a mean-field microkinetic model on r2SCAN+rVV10//rev-vdW-DF2 (worse than guessing on published processes) predicts that thermal ALD of Ru on Ru(10-15) from Ru(dmbd)(CO)3, then H2O (doses: 10 Pa for 2 s then 100 Pa for 10 s, with 5 s purges, dmbd: 2,3-dimethylbutadiene) (remark: this model missed its lab check; every site acts as a step edge in the model; the model has no sink for the precursor's carbon, so any that stays limits growth; no growth of Ru, with solid C favoured; that may be false, as this functional puts deposition too far uphill) has a net Ru loading per cycle at T = 100 °C of 0.00 atoms/nm².